Calculated properties

1. orthorhombic Cu4Pd2AuSn (Amm2): BLYP (remark: doubtful: it includes the strain energy of another functional's geometry) alloy formation enthalpy from the P-6m2 parent compounds Cu6AuSn and Pd6AuSn -73.44 meV/atom